DFT results

When phosphorus at the coincidence-lattice interface of molybdenum (110) with the (0001) face of β-phase Si<sub>3</sub>N<sub>4</sub> (areal solute density 1/1.05 nm⁻², commensurate 15:2 surface cells, θ = 19.5°, ε(Si<sub>3</sub>N<sub>4</sub>) = 3.6%, 1.5%) is calculated with RPBE (remark: not checked against measurements; an idealized interface, with no sites tried inside the Si3N4), the segregation energy at the most stable site, relative to a substitutional site in bulk Mo (negative = favorable segregation) is -1.59 eV.
We ran r²SCAN on Zn solute at the Σ13 (431)/[-111] symmetrical tilt grain boundary of bcc Mo (on the Mo site under the strongest compression, 1 solute/1.01 nm²) (remark: this method missed its lab check) and found that its E<sub>seg</sub> vs. substitutional solute in bulk Mo (E<sub>seg</sub> < 0: segregation favored) is -0.43 eV.
When Al-segregated Mo(110)/TiN(001) coincidence interface (Mo replaced by a solute atom 3.2 Å from the interface, coverage one solute per 0.84 nm², 12 and 10 surface cells matched, relative rotation 26.2°, TiN strained -1.9% and -4.1%) is calculated with r²SCAN (remark: not checked against measurements; an idealized interface, with no sites tried inside the TiN), the E<sub>seg</sub> vs. substitutional solute in bulk Mo (E<sub>seg</sub> < 0: segregation favored) is 0.03 eV.
We ran r²SCAN on W at the coincidence interface of Mo(110) with N-terminated WC-type TaN(0001) (one solute atom per 1.05 nm², matched at 15:14 surface cells, rotated by 0.4°, TaN strained by 1.4% and -0.7%) (remark: not checked against measurements; an idealized interface, with no sites tried inside the TaN) and found that its segregation energy at the most stable site, relative to a substitutional site in bulk Mo (negative = favorable segregation) is 0.00 eV.
We ran r²SCAN on Si solute at the CSL-matched Mo(110)‖Ti(0001) interface (lowest-energy interstitial site, 1 solute atom per 1.05 nm², 15:14 surface-cell match, 0.4° rotation, Ti strains of 1.4% and -0.6%) (remark: not checked against measurements; an idealized interface, with no sites tried inside the Ti; the partner has distorted) and found that its E<sub>seg</sub> vs. substitutional solute in bulk Mo (E<sub>seg</sub> < 0: segregation favored) is -1.37 eV.
When Ta solute at the CSL-matched Mo(110)‖Ru(0001) interface (Γ = 1/1.05 atoms/nm², 15:16 interface supercell, twisted by 24.7°, Ru lattice strained 3% and 0.9%) is calculated with RPBE (remark: not checked against measurements; an idealized interface, with no sites tried inside the Ru), the segregation energy at the most stable site, relative to a substitutional site in bulk Mo (negative = favorable segregation) is -0.10 eV.
We ran RPBE on P at the coincidence interface of Mo(110) with Si-terminated 3C-SiC(111) (one solute atom per 0.84 nm², matched at 6:5 surface cells, rotated by 19.5°, SiC strained by 2.3% and 0.2%) (remark: not checked against measurements; an idealized interface, with no sites tried inside the SiC) and found that its segregation energy at the most stable site, relative to a substitutional site in bulk Mo (negative = favorable segregation) is -1.19 eV.
We ran PBEsol on Ti at the coincidence interface of Mo(110) with O-terminated α-quartz SiO2(0001) (one solute atom per 1.19 nm², matched at 17:6 surface cells, rotated by 4.7°, SiO2 strained by -0.9% and -4.3%) (remark: not checked against measurements; an idealized interface, with no sites tried inside the SiO2; the partner has distorted) and found that its segregation energy at the most stable site, relative to a substitutional site in bulk Mo (negative = favorable segregation) is -0.88 eV.